DFT results

A (001) film of Pt5Ni4 (about 8 Å thick ({210} on the underlying cubic axes), with Ir for the outermost Ni) was studied in GGA-PBEsol, where its mean nearest-neighbour distance equals 2.564 angstrom, its vertical distance between the top and bottom atoms equals 6.519 angstrom and its minimum distance d_min from a substitution site to any atom in the rest of the slab equals 2.540 angstrom.